First-principles data

We ran r²SCAN on ScTlSe2 (space group R-3m, #166) (uniaxial strain ∥ [0001]: -1.2%) and found that its minimum optical phonon frequency ω_min at the Γ point (imaginary modes negative) is 47.43 cm-1.